Computed values

According to PET-OMat-S (machine-learned potential), monoclinic IrNi<sub>7</sub>Si<sub>8</sub> [Cm, monoclinic] has an isotropic shear modulus μ (Hill approximation) of 69.61 GPa, a polycrystalline Young's modulus (Hill) of 183.8 GPa, a Poisson's ratio (Voigt–Reuss–Hill average) of 0.320, a polycrystalline longitudinal sound velocity of 6.179 km/s, a transverse wave speed c<sub>T</sub> in a polycrystalline solid of 3.177 km/s and a θ<sub>D</sub>^el of 457.0 K.
According to DFT (PBEsol), cubic K<sub>3</sub>W<sub>4</sub>O<sub>12</sub> [Im-3m, cubic] (under uniaxial strain of +1% in the [001] direction) has a density of states within about 0.4 eV of the Fermi energy of 0.175 states/eV per atom, an E<sub>strain</sub> of 1.840 meV/atom and a uniaxial stress σ (positive in tension) of 4.748 GPa.